Q: What does r2SCAN give for Ti$_{5}$Sn$_{2}$P$_{2}$ in Cmce, No. 64?
A: The bulk resistivity times mean free path along the axis where the product is largest is 44.4 ×10⁻¹⁶ Ω m².

Task: estimate the r2SCAN result for Ca$_{3}$Ni$_{4}$Sn$_{2}$ in C2/m, No. 12.
Answer: bulk resistivity times mean free path along the axis where the product is largest 48.6 ×10⁻¹⁶ Ω m²

Task: estimate the r2SCAN+rVV10 result for Ba$_{6}$NiPt$_{2}$ in C2/m, No. 12.
Answer: bulk resistivity times mean free path along the axis where the product is largest 43.3 ×10⁻¹⁶ Ω m²

Q: What does r2SCAN give for Sc$_{2}$Zn$_{3}$Al$_{3}$ in Pmmm, No. 47?
A: The bulk resistivity times mean free path along the axis where the product is largest is 16.0 ×10⁻¹⁶ Ω m².

Task: estimate the r2SCAN result for Ru$_{2}$PtGa$_{3}$ in Cmmm, No. 65.
Answer: bulk resistivity times mean free path along the axis where the product is largest 20.8 ×10⁻¹⁶ Ω m²

Task: estimate the r2SCAN result for BaRh3Ga2 in P6/mmm.
Answer: bulk resistivity times mean free path along the axis where the product is largest 26.5 ×10⁻¹⁶ Ω m²

Task: estimate the r2SCAN result for Y$_{6}$CP$_{2}$ in P2$_{1}$/c, No. 14.
Answer: bulk resistivity times mean free path along the axis where the product is largest 74.6 ×10⁻¹⁶ Ω m² and transport spin polarization 59 %

Q: What does r2SCAN give for NiCu$_{2}$Au in P4/mmm, No. 123?
A: The bulk resistivity times mean free path along the axis where the product is largest is 10.9 ×10⁻¹⁶ Ω m².

Q: What does r2SCAN+rVV10 give for Y5Zn2Te2 in Cmce?
A: The bulk resistivity times mean free path along the axis where the product is largest is 53.5 ×10⁻¹⁶ Ω m² and the transport spin polarization is 52 %.

Task: estimate the r2SCAN result for monoclinic NiCo$_{2}$Se$_{4}$ in C2/m, No. 12.
Answer: bulk resistivity times mean free path along the axis where the product is largest 72.2 ×10⁻¹⁶ Ω m²

Q: What does r2SCAN give for Sr2MgNi3Ge4 in P-4m2?
A: The bulk resistivity times mean free path along the axis where the product is largest is 24.9 ×10⁻¹⁶ Ω m².

Task: estimate the r2SCAN result for CaTiIr$_{2}$Al in I$\bar{4}$m2, No. 119.
Answer: bulk resistivity times mean free path along the axis where the product is largest 19.3 ×10⁻¹⁶ Ω m²

Task: estimate the r2SCAN result for Ti$_{4}$Pd$_{3}$Cu$_{4}$ in Immm, No. 71.
Answer: bulk resistivity times mean free path along the axis where the product is largest 117 ×10⁻¹⁶ Ω m²

Task: estimate the r2SCAN result for Cr$_{2}$RhN in P$\bar{6}$m2, No. 187.
Answer: bulk resistivity times mean free path along the axis where the product is largest 15.6 ×10⁻¹⁶ Ω m²

Q: What does r2SCAN give for ordered SrIn$_{0.5}$Al$_{0.5}$ in P4/mmm, No. 123?
A: The bulk resistivity times mean free path along the axis where the product is largest is 17.0 ×10⁻¹⁶ Ω m².

Q: What does r2SCAN give for MgRu$_{2}$Al$_{3}$ in P4/mmm, No. 123?
A: The bulk resistivity times mean free path along the axis where the product is largest is 28.7 ×10⁻¹⁶ Ω m².

Task: estimate the r2SCAN result for TiCo$_{4}$Ga$_{3}$ in I4/mmm, No. 139.
Answer: bulk resistivity times mean free path along the axis where the product is largest 236 ×10⁻¹⁶ Ω m²

Q: What does r2SCAN give for Sc$_{4}$SbSe$_{2}$ in Cmcm, No. 63?
A: The bulk resistivity times mean free path along the axis where the product is largest is 42.5 ×10⁻¹⁶ Ω m².

Task: estimate the r2SCAN result for LaAgSn in Pnma, No. 62.
Answer: bulk resistivity times mean free path along the axis where the product is largest 95.1 ×10⁻¹⁶ Ω m²

Q: What does r2SCAN give for Ti$_{4}$AlSn in C2/m, No. 12?
A: The bulk resistivity times mean free path along the axis where the product is largest is 55.1 ×10⁻¹⁶ Ω m².

Task: estimate the r2SCAN result for Pd2In2Al in P-3m1.
Answer: bulk resistivity times mean free path along the axis where the product is largest 18.5 ×10⁻¹⁶ Ω m²

Task: estimate the r2SCAN+rVV10 result for PuSbTe in P4/nmm, No. 129.
Answer: bulk resistivity times mean free path along the axis where the product is largest 693 ×10⁻¹⁶ Ω m²

Task: estimate the r2SCAN result for VCr3Al2C2 in P3m1.
Answer: bulk resistivity times mean free path along the axis where the product is largest 157 ×10⁻¹⁶ Ω m²

Task: estimate the r2SCAN+rVV10 result for Pd$_{2}$PtBi$_{4}$ in C2/m, No. 12.
Answer: bulk resistivity times mean free path along the axis where the product is largest 20.3 ×10⁻¹⁶ Ω m²

Q: What does r2SCAN give for Ca$_{2}$AuIn$_{3}$ in Pmm2, No. 25?
A: The bulk resistivity times mean free path along the axis where the product is largest is 34.3 ×10⁻¹⁶ Ω m².

Task: estimate the r2SCAN result for La$_{6}$NiRh$_{2}$ in P2$_{1}$/c, No. 14.
Answer: bulk resistivity times mean free path along the axis where the product is largest 30.7 ×10⁻¹⁶ Ω m² and transport spin polarization 4 %

Task: estimate the r2SCAN result for Ca$_{2}$IrCu$_{3}$Ga$_{4}$ in P$\bar{4}$m2, No. 115.
Answer: bulk resistivity times mean free path along the axis where the product is largest 48.6 ×10⁻¹⁶ Ω m²

Q: What does r2SCAN give for Ni6CuB2 in #71?
A: The bulk resistivity times mean free path along the axis where the product is largest is 19.9 ×10⁻¹⁶ Ω m².

Q: What does r2SCAN give for NaPd3Si2 in Imm2?
A: The bulk resistivity times mean free path along the axis where the product is largest is 34.5 ×10⁻¹⁶ Ω m².

Q: What does r2SCAN give for CrRu$_{3}$Si$_{2}$ in P4/mmm, No. 123?
A: The bulk resistivity times mean free path along the axis where the product is largest is 42.5 ×10⁻¹⁶ Ω m².

Task: estimate the r2SCAN result for Mg$_{4}$Pt$_{2}$InAl in P$\bar{6}$m2, No. 187.
Answer: bulk resistivity times mean free path along the axis where the product is largest 25.8 ×10⁻¹⁶ Ω m²

Q: What does r2SCAN give for CuAg$_{3}$Zn$_{4}$ in P4/mmm, No. 123?
A: The bulk resistivity times mean free path along the axis where the product is largest is 10.1 ×10⁻¹⁶ Ω m².